Simulation summary

Task: estimate the RPBE//r2SCAN+rVV10 result for the reaction La* + 3 Cl* + 2 HCOOH(g) → La vacancy + LaCl(HCOO)2(g) + 2 HCl(g) at a top La atom (originally bonded to 8 Cl) on (10-10)-oriented LaCl3 surface (periodic surface cell, 1.96 nm² in area) (remark: r2SCAN+rVV10 missed its lab check on which materials etch).
Answer: total reaction energy per atom removed 2.08 eV

Q: What does HSE06-D3(BJ)//r2SCAN+rVV10 give for the reaction Sn* + 4 F* + 2 SiI4(g) → Sn vacancy + SnF2I2(g) + 2 SiFI3(g) at a top Sn atom (originally bonded to 6 F) on (001)-oriented SnF4 surface (periodic surface cell, 1.65 nm² in area) (remark: r2SCAN+rVV10 missed its lab check on which materials etch)?
A: The total reaction energy per atom removed is 1.66 eV.

Q: What does RPBE//r2SCAN+rVV10 give for the etch reaction SrF2(s) + 2 HNMe2(g) → Sr(NMe2)2(g) + 2 HF(g) of SrF2 (bulk) (space group Fm-3m) (remark: only r2SCAN+rVV10 has a lab check's verdict)?
A: The total reaction energy per atom removed is 6.70 eV.

Task: estimate the rev-vdW-DF2//r2SCAN+rVV10 result for the reaction Ga* + 3 F* + 2 SiBr4(g) → Ga vacancy + GaFBr2(g) + 2 SiFBr3(g) at a top Ga atom (originally bonded to 6 F) on GaF3 (01-12) facet at its site of sixfold coordination (periodic surface cell, 2.01 nm² in area) (remark: r2SCAN+rVV10 missed its lab check on which materials etch).
Answer: total reaction energy per atom removed 1.60 eV

Q: What does HSE06-D3(BJ)//r2SCAN+rVV10 give for the etch reaction AlF3(s) + 2 Hacnac(g) → AlF(acnac)2(g) + 2 HF(g) (acnac = 4-iminopent-2-en-2-olate) of bulk AlF3 (space group R-3c) (remark: only r2SCAN+rVV10 has a lab check's verdict)?
A: The total reaction energy per atom removed is 2.23 eV.

Task: estimate the ωB97M-V//r2SCAN+rVV10 result for the reaction Hf* + 4 F* + Si(CH3)3(OCH3)(g) → Hf vacancy + HfF3(OCH3)(g) + SiF(CH3)3(g) at a top Hf atom (originally bonded to 6 F; already out on the surface, 6.3 Å from its lattice site) on fluorinated monoclinic HfO2(-111), with 18.3 F per nm² (in a rebuilt form of the surface, 1.31 nm² cell) (remark: r2SCAN+rVV10 missed its lab check on which materials etch; the surface has many rebuilt forms, and lower ones may exist; the surface is metastable, as it has a lower form).
Answer: total reaction energy per atom removed 2.41 eV

Q: What does RPBE//r2SCAN+rVV10 give for the reaction Hf* + 4 F* + 3 H(Me2amd)(g) → HfF(Me2amd)3(g) + 3 HF(g) (Me2amd = N,N'-dimethylacetamidinate) at the added Hf atom (originally bonded to 6 F) on HfF4(100) with one added HfF4 unit (1.52 nm² cell) (remark: r2SCAN+rVV10 missed its lab check on which materials etch)?
A: The total reaction energy per atom removed is 2.26 eV.